Calculated properties

wurtzite BeTe in P63mc by G0W0@r2SCAN (with r2SCAN's spin-orbit coupling added) -> minimum vertical band gap from one-shot GW with spin-orbit coupling 3.77 eV, computed Eg,dir − Eg (G0W0+SOC) 0.66 eV
rhombohedral BiF3 (bismuth fluoride) in R-3c by G0W0@r2SCAN (with r2SCAN's spin-orbit coupling added) -> minimum vertical band gap from one-shot GW with spin-orbit coupling 3.83 eV, computed Eg,dir − Eg (G0W0+SOC) 0.00 eV